First-principles data

| crystal | space group | functional | result |
|---|---|---|---|
| Nb2Mn4Si5 | Ibam | SCAN | formation energy -0.49 eV per atom |
| LaNi2Zn3 | Pnma | r2SCAN | net magnetic moment 0.00 μB per atom |
| BeZnGe2As4 | I-4 | r2SCAN | net magnetic moment 0.00 μB per atom |
| NdNiAl | P-62m | r2SCAN | bulk modulus 88 GPa |